Simulation summary

Within PBEsol on HSE06 geometries, Sb replacing N in α-GaN (charge +1, spin 1/2, about C1 symmetry, nucleus: Ga with 3 N at 1.92 to 1.94 Å and 1 Sb at 2.41 Å, 2.41 Å from the atom with the most spin) (remark: the isotropic part lacks core polarization) is found to have an isotropic ⁶⁹Ga hyperfine coupling a of -25.6 MHz and an axial ⁶⁹Ga hyperfine coupling b (A∥ = a + 2b) of 6.03 MHz.
Within r²SCAN+rVV10, Cr adatom on free-standing O-doped 1H-WS2 monolayer (one upper-face S replaced by O) (remark: this method missed its lab check) is found to have a binding energy (at its deepest site, against the free atom, positive if bound) of 1.11 eV, an energy relative to bulk Cr (at its deepest site) of 2.64 eV and an energy relative to an adatom on the pristine sheet (at its deepest site) of -0.07 eV.